Compound  Case  Functional  Remark  Result
α-cristobalite SiO2(101) with 4.9 single silanols per nm²  etch step (*O)3SiBr + HCl(g) → (*O)3SiCl + HBr(g) (HCl replacing Br), 1.63 nm² cell  transition-state theory on HSE06-D3(BJ)//r²SCAN+rVV10  r2SCAN+rVV10 missed its lab check on barriers  log10 of the reaction rate per free site in s⁻¹ from the gas phase at 1 Torr and 25 °C -24.3; log10 of the reaction rate per free site in s⁻¹ from the gas phase at 1 Torr and 250 °C -12.8; log10 of the reaction rate per free site in s⁻¹ from the gas phase at 1 Torr and 600 °C -6.6; log10 k (k in s⁻¹, reaction from the adsorbed state, 25 °C) -21.5; log10 k (k in s⁻¹, reaction from the adsorbed state, 250 °C) -7.0; log10 k (k in s⁻¹, reaction from the adsorbed state, 600 °C) 0.8
clean Si(001)-2×1  reaction GeH4(g) → GeH3* + H* (dissociative adsorption) at neighbouring atoms of two dimers in one row (bare Si and bare Si), 2.36 nm² cell  transition-state theory on rev-vdW-DF2//r²SCAN+rVV10  r2SCAN+rVV10 missed its lab check on barriers  log10 of the reaction rate per free site in s⁻¹ from the gas at 1 Torr and 400 °C 3.6; log10 of the reaction rate per free site in s⁻¹ from the gas at 1 Torr and 600 °C 3.5; log10 of the reaction rate per free site in s⁻¹ from the gas at 1 Torr and 800 °C 3.5; log10 of the reaction rate per free site in s⁻¹ from the gas at 1 Torr and 1000 °C 3.5; log10 of the surface reaction rate constant in s⁻¹, starting from the adsorbed state, at 400 °C 10.5; log10 of the surface reaction rate constant in s⁻¹, starting from the adsorbed state, at 600 °C 10.9